Computed values

ordered Sn$_{0.25}$Si$_{0.75}$ (space group C2/m) / PET-OMat-S (machine-learned potential) / mean lattice thermal conductivity at 300 K 27.99 W/(m K) / mean lattice thermal conductivity at 300 K with a single isotope of each element 30.11 W/(m K)